compound  symmetry  case  theory  remark  result
ZnBeTe₂  Pna2₁, no. 33  Hᵢ  the study of a defect in HSE06 (with r2SCAN's lattice and size correction)  -  E_C − E_D (HSE06) 1.86 eV; HSE06 acceptor ionisation energy of the defect, measured from the top of the valence band 0.90 eV; HSE06 depth of the defect's deepest level from the nearer band edge 0.90 eV; HSE06 ΔE_form(H_i, q = +1) at the top of the valence band with the chemical potential taken from H₂ gas 1.34 eV
Ba3V2O8  R-3m  interstitial H  the study of a defect in HSE06 (with r2SCAN's lattice and size correction)  -  E_C − E_D (HSE06) 1.83 eV; HSE06 acceptor ionisation energy of the defect, measured from the top of the valence band 4.89 eV; HSE06 depth of the defect's deepest level from the nearer band edge 1.83 eV; HSE06 ΔE_form(H_i, q = +1) at the top of the valence band with the chemical potential taken from H₂ gas -2.41 eV
CuI  Pnma, no. 62  Hᵢ  the study of a defect in HSE06 (with r2SCAN's lattice and size correction)  -  E_C − E_D (HSE06) 2.43 eV; HSE06 acceptor ionisation energy of the defect, measured from the top of the valence band 1.01 eV; HSE06 depth of the defect's deepest level from the nearer band edge 1.01 eV; HSE06 ΔE_form(H_i, q = +1) at the top of the valence band with the chemical potential taken from H₂ gas 1.94 eV
Li10Mg3Zn7N10  Pmn21  N vacancy  a hydrogen-like model (on r2SCAN's band mass)  a hydrogen-like estimate  E_C − E_D (HSE06) 0.02 eV
LaNdO₃  Pna2₁, no. 33  Vac_O  the study of a defect in HSE06 (with r2SCAN's lattice and size correction)  4f levels left out  E_C − E_D (HSE06) 1.16 eV; HSE06 depth of the defect's deepest level from the nearer band edge 2.11 eV
MgAl6GeN8  P21  N vacancy  the study of a defect in HSE06 (with r2SCAN's lattice and size correction)  -  E_C − E_D (HSE06) 2.56 eV; HSE06 acceptor ionisation energy of the defect, measured from the top of the valence band 2.97 eV; HSE06 depth of the defect's deepest level from the nearer band edge 2.33 eV
HgCdIn₆Ge₆Sb₂O₂₈  R-3m, no. 166  Vac_O  a hydrogen-like model (on r2SCAN's band mass)  a hydrogen-like estimate  E_C − E_D (HSE06) 0.00 eV; HSE06 energy separation between the deepest anion vacancy level and the nearer band edge 0.02 eV
BiAlS₃  Pm, no. 6  Vac_S  the study of a defect in HSE06 (with r2SCAN+rVV10's lattice and size correction)  -  E_C − E_D (HSE06) 1.35 eV; HSE06 acceptor ionisation energy of the defect, measured from the top of the valence band 1.98 eV; HSE06 energy separation between the deepest anion vacancy level and the nearer band edge 1.35 eV